{"formula": "O vacancy near the (0001)-oriented 4H-SiC/Al2O3 interface", "case": "0.5 Å into the amorphous Al2O3 from interface 2, the C face, (000-1), of 4H-SiC against Al2O3, at a site bonded to 1 Al + 1 C", "xc": "HSE06 hybrid DFT", "remark": "one site in one model", "net spin magnetic moment in charge state 0 [μB]": 0.00, "shortest C-Al distance across the vacancy in charge state 0 [angstrom]": 2.09}
{"formula": "Al on Ga's site with added H near the interface of amorphous HfO2 on amorphous InGa3Zn2O8", "case": "3.0 Å into the amorphous InGa3Zn2O8 from interface 1", "xc": "HSE06 hybrid DFT", "remark": "one site in one model", "net spin magnetic moment in charge state +1 [μB]": 0.00}
{"formula": "V_O + S near the interface of a-Al2O3 on a-InGaZnO4", "case": "in the amorphous Al2O3, 0.4 Å away from interface 2", "xc": "HSE06 hybrid DFT", "remark": "one site in one model; the defect moves or rebonds away from this site", "net spin magnetic moment in charge state +3 [μB]": 1, "nearest-neighbour distance of the S atom (S–O), q = +3 [angstrom]": 1.617, "net atomic charge on the S atom from IAO population analysis, charge state +3 [e]": 0.55, "largest local magnetic moment by Hirshfeld analysis, on S, charge state +3 [μB]": 0.58}
{"formula": "O vacancy in the near-interface region of SiO2 on polar-face GaN", "case": "1.8 Å into the amorphous SiO2 from interface 2, the N face, (000-1), of GaN against SiO2, at a site bonded to 1 Ga + 1 Si", "xc": "HSE06 hybrid DFT", "remark": "one site in one model; the defect moves or rebonds away from this site", "net spin magnetic moment in charge state +1 [μB]": 1, "shortest Si-Ga distance across the vacancy in charge state +1 [angstrom]": 2.93, "largest local magnetic moment by Hirshfeld analysis, on Ga, charge state +1 [μB]": 0.38}
{"formula": "N dangling bond (backed by three Ga) with O in place of the N near the interface of Al2SiO5 on GaN(0001)", "case": "d = 1.2 Å into GaN, interface 2: N-polar GaN(000-1)/Al2SiO5", "xc": "HSE06 hybrid DFT", "remark": "one site in one model", "net spin magnetic moment in charge state +1 [μB]": 1, "nearest-neighbour distance of the O atom (O–Ga), q = +1 [angstrom]": 1.894, "net atomic charge on the O atom from IAO population analysis, charge state +1 [e]": -0.73, "largest local magnetic moment by Hirshfeld analysis, on N, charge state +1 [μB]": 0.73}
{"formula": "V_C near the interface of 4H-SiC with SiO2 on both polar c-plane faces", "case": "6.4 Å from the SiO2/4H-SiC(0001) interface (Si face, interface 1), on the SiC side, site bonded to 4 Si", "xc": "HSE06 hybrid DFT", "remark": "one site in one model", "net spin magnetic moment in charge state +1 [μB]": 1, "R_min(Si-Si) across the vacancy (charge +1) [angstrom]": 3.04, "largest local magnetic moment by Hirshfeld analysis, on Si, charge state +1 [μB]": 0.18}
{"formula": "an O vacancy near the interface of Al2O3 on GaN(0001)", "case": "3.8 Å into the amorphous Al2O3 from interface 2, the N face, (000-1), of GaN against Al2O3, at a site bonded to 4 Al", "xc": "HSE06 hybrid DFT", "remark": "one site in one model", "net spin magnetic moment in charge state 0 [μB]": 0.00, "R_min(Al-Al) across the vacancy (charge 0) [angstrom]": 2.76}
{"formula": "Cl on As's site in free-standing monolayer arsenene (buckled honeycomb)", "xc": "HSE06 hybrid DFT", "remark": "the same atoms are lower as another defect; such sites, shapes and spins missed their lab check", "net spin magnetic moment (q = -1) [μB]": 1, "nearest-neighbor Cl–As distance in charge state -1 [angstrom]": 2.22, "Cl Bader charge, charge state -1 [e]": -0.53}
{"formula": "O-vacancy complex with 2 N in place of 2 neighboring O, near the interface between amorphous Al2O3 and the amorphous InGa3Zn2O8 beneath it", "case": "in the amorphous InGa3Zn2O8, 0.3 Å away from interface 1", "xc": "HSE06 hybrid DFT", "remark": "one site in one model", "net spin magnetic moment in charge state +3 [μB]": 1, "largest local magnetic moment by Hirshfeld analysis, on N, charge state +3 [μB]": 0.41}
{"formula": "interstitial H near the interface of amorphous HfO2 on amorphous Al2O3", "case": "0.8 Å into the amorphous Al2O3 from interface 2, bonded to 1 O at charge +1, bonded to 2 Hf at charge -1", "xc": "HSE06 hybrid DFT", "remark": "one site in one model; the H stays a proton, with its electrons on the stack's own atoms; a charge may be bound only by the small cell", "net spin magnetic moment in charge state 0 [μB]": 1, "nearest-neighbour distance of the H atom (H–O), q = 0 [angstrom]": 0.978, "net atomic charge on the H atom from IAO population analysis, charge state 0 [e]": 0.38, "largest local magnetic moment by Hirshfeld analysis, on Hf, charge state 0 [μB]": 0.36}
{"formula": "free-standing 2H-WS2 monolayer with Rh at the W site", "xc": "HSE06 hybrid DFT", "remark": "such sites, shapes and spins missed their lab check", "net spin magnetic moment (q = -2) [μB]": 1, "nearest-neighbor Rh–S distance in charge state -2 [angstrom]": 2.29, "Rh Bader charge, charge state -2 [e]": 0.33}
{"formula": "interstitial H near the interface of SiO2 on Si0.75Ge0.25(001) strained to Si", "case": "1.0 Å into the Si0.75Ge0.25 from interface 2, bonded to 1 O at charge +1, bonded to 1 Si at charge -1", "xc": "HSE06 hybrid DFT", "remark": "one site in one model", "net spin magnetic moment in charge state 0 [μB]": 1, "nearest-neighbour distance of the H atom (H–Si), q = 0 [angstrom]": 1.544, "net atomic charge on the H atom from IAO population analysis, charge state 0 [e]": -0.13, "largest local magnetic moment by Hirshfeld analysis, on Si, charge state 0 [μB]": 0.32}
{"formula": "one Br atom on free-standing monolayer h-BN with a four-atom hole (one N and its three neighbours) whose 6 rim atoms are replaced by O", "case": "at the saddle point for passage through the sheet", "xc": "HSE06-D3(BJ) on r²SCAN+rVV10 geometries", "magnetic moment from the integrated net spin density [μB]": 1, "theoretical E_gap(Γ) for a sheet supercell of 68 atoms [eV]": 2.02}
{"formula": "Ga on As's site near the interface of pseudomorphic Al0.25Ga0.75As on GaAs(001)", "case": "z = 4.9 Å into Al0.25Ga0.75As, with z = 0 at interface 1, site surrounded by 1 Al and 3 Ga nearest neighbours", "xc": "HSE06 hybrid DFT", "remark": "one site in one model", "net spin magnetic moment in charge state -1 [μB]": 1, "minimum bond length at the Ga atom (Ga–Ga bond), charge state -1 [angstrom]": 2.385, "net atomic charge on the Ga atom from IAO population analysis, charge state -1 [e]": -0.35, "largest local magnetic moment by Hirshfeld analysis, on Ga, charge state -1 [μB]": 0.22}
{"formula": "an O vacancy near the interface of amorphous HfO2 on amorphous InGaZn4O7", "case": "3.7 Å into the amorphous HfO2 from interface 1, at a site bonded to 3 Hf", "xc": "HSE06 hybrid DFT", "remark": "one site in one model; the defect moves or rebonds away from this site", "net spin magnetic moment in charge state +2 [μB]": 0.00, "R_min(Hf-Hf) across the vacancy (charge +2) [angstrom]": 3.40}
{"formula": "As on Ga's site near the interface of Al2O3 on As-terminated In0.5Ga0.5As(001)", "case": "2.2 Å into the In0.5Ga0.5As from interface 2, the lower As-terminated (001) face of In0.5Ga0.5As against Al2O3, at a site bonded to 4 As", "xc": "HSE06 hybrid DFT", "remark": "one site in one model", "net spin magnetic moment in charge state 0 [μB]": 0.00, "minimum bond length at the As atom (As–As bond), charge state 0 [angstrom]": 2.477, "net atomic charge on the As atom from IAO population analysis, charge state 0 [e]": 0.18}
{"formula": "Si vacancy near the interface of pseudomorphic Si0.75Ge0.25 on Si(001)", "case": "4.8 Å from interface 1 into the Si, bonded to 4 Si atoms", "xc": "HSE06 hybrid DFT", "remark": "one site in one model", "net spin magnetic moment in charge state +1 [μB]": 1, "R_min(Si-Si) across the vacancy (charge +1) [angstrom]": 3.11, "largest local magnetic moment by Hirshfeld analysis, on Si, charge state +1 [μB]": 0.44}
{"formula": "Si dangling bond (backed by three O) with added OH near the interface of nitrided SiO2 on Si(001)", "case": "in the amorphous SiO2, 5.9 Å away from interface 1", "xc": "HSE06 hybrid DFT", "remark": "one site in one model", "net spin magnetic moment in charge state 0 [μB]": 0.00}
{"formula": "substitutional N on a threefold-coordinated Si site with three Si neighbors near the HfO2/Si(001) interface", "case": "0.7 Å inside the Si from interface 2, where its bottom (001) surface meets HfO2", "xc": "HSE06 hybrid DFT", "remark": "one site in one model; its depth differs with its charge", "net spin magnetic moment in charge state -2 [μB]": 0.00, "nearest-neighbour distance of the N atom (N–Si), q = -2 [angstrom]": 1.775, "net atomic charge on the N atom from IAO population analysis, charge state -2 [e]": -1.05}
{"formula": "O vacancy with 2 added H atoms near the amorphous SiO2/amorphous InGaZnO4 interface", "case": "in the amorphous SiO2, 1.6 Å away from interface 1", "xc": "HSE06 hybrid DFT", "remark": "one site in one model; the passivant doesn't stay bonded at the defect; its depth differs with its charge", "net spin magnetic moment in charge state +4 [μB]": 0.00}
{"formula": "near-interface Ga dangling bond with three N back-bonds at Al2O3/Al0.25Ga0.75N(0001)", "case": "d = 0.8 Å into Al0.25Ga0.75N, interface 1: Ga-polar Al0.25Ga0.75N(0001)/Al2O3", "xc": "HSE06 hybrid DFT", "remark": "one site in one model", "net spin magnetic moment in charge state +1 [μB]": 0.00, "nearest-neighbour distance of the Ga atom (Ga–N), q = +1 [angstrom]": 1.883, "net atomic charge on the Ga atom from IAO population analysis, charge state +1 [e]": 0.94}
{"formula": "substitutional Ta on the B site (Ta_B) in freestanding monolayer h-BN", "xc": "HSE06 hybrid DFT", "remark": "such sites, shapes and spins missed their lab check", "net spin magnetic moment (q = +2) [μB]": 0.0, "nearest-neighbor Ta–N distance in charge state +2 [angstrom]": 1.85, "Ta Bader charge, charge state +2 [e]": 2.44, "net spin magnetic moment (q = +1) [μB]": 1, "nearest-neighbor Ta–N distance in charge state +1 [angstrom]": 1.87, "Ta Bader charge, charge state +1 [e]": 2.08}
{"formula": "Se_W in free-standing monolayer 2H-WSe2 under 2% biaxial compressive strain", "xc": "HSE06 hybrid DFT", "remark": "may be a broken-symmetry spin state; such sites, shapes and spins missed their lab check", "net spin magnetic moment (q = 0) [μB]": 0.0}
{"formula": "Fe_Mo–H_ad complex in free-standing monolayer 2H-MoS2", "xc": "HSE06 hybrid DFT", "remark": "may be a broken-symmetry spin state; such sites, shapes and spins missed their lab check", "net spin magnetic moment (q = +2) [μB]": 1, "net spin magnetic moment (q = 0) [μB]": 1}